Calculated properties

compound & system & functional & remark & free-surface segregation energy E_seg^FS (solute on the TiN fracture surface, referenced to a substitutional site in bulk WSi2, negative if bound) [eV] \\
\hline
Cu substituting for W at the coincidence interface of tetragonal WSi2(110) with N-terminated TiN(111) & one solute atom per 0.71 nm², matched at 4:9 surface cells, rotated by 0.2°, TiN strained by 1.2% and 0.4% & r2SCAN meta-GGA & not checked against measurements; an idealized interface, with no sites tried inside the TiN; the fracture surfaces are metastable & -3.74 \\